DFT results

ωB97M-V//ωB97X-D3(BJ) predicts that gaseous Co(OAc)2⁺ (cation of: bis(acetato)cobalt) has a spin multiplicity of the ground state of 3.

ωB97M-V//ωB97X-D3(BJ) predicts that gaseous OsBr3⁻ (anion of: osmium tribromide) has a spin multiplicity of the ground state of 5.

ωB97M-V//ωB97X-D3(BJ) gives gaseous AsMe⁻ (anion of: methylarsenic) a spin multiplicity of the ground state of 2.

ωB97M-V//ωB97X-D3(BJ) gives gaseous WCp2 a ground-state spin multiplicity of 3.